Calculated properties

Crystal  Space group  Method  Remark  Result
ZnAsSe  P-3m1  PET-MAD-S 1.6 (machine-learned potential)  -  formation energy -0.41 eV/atom
ordered Cd0.5Hg0.5Be2S3  P3m1  PBEsol  -  hole mass (harmonic mean over directions) 0.656 m_e; shear modulus (Hill average) 35.32 GPa; Young's modulus (Hill average) 92.02 GPa; elastic constant C11 117.8 GPa; elastic constant C12 47.27 GPa
Ca3Bi2  P-3m1  HSE06  doubtful: it relaxed to a cell whose proportions differ from the given one's by over 8%; without LO-TO splitting  highest zone-center phonon frequency 182 cm-1
Cu4InAu3Sn4  I-42m  r2SCAN  -  density of states within about 0.4 eV of the Fermi level 0.336 states/eV per atom; highest zone-centre vibration of the computed cell 199.8 cm⁻¹
HgRh2NiC  P4/mmm  HSE06  -  formation energy -0.03 eV/atom
MgAuCu2  I-4m2  PET-OMAD-S (machine-learned potential)  -  elastic constant C44 62.44 GPa; Poisson's ratio (Hill average) 0.355
MoPAs  C2/m  PET-MAD-S 1.6 (machine-learned potential)  -  formation energy -0.41 eV/atom
Zn2CdO3  Immm  r2SCAN  -  formation energy -1.39 eV/atom